Computed values

compound; system; functional; C_Q(⁶⁹Ga) [MHz]; η; site spin magnetisation (Voronoi-cell integration) [electrons]; local p-channel spin population (PAW-sphere projection) [electrons]
gallium(III) nitride (GaN); Ru_Ga, charge 0, spin 1/2, about Cs symmetry, nucleus: Ga with 4 N at 1.93 to 1.96 Å, 6.39 Å from the atom with the most spin, mean of 2 alike; hybrid DFT (HSE06); 3.78; 0.27; 0.001; 0.001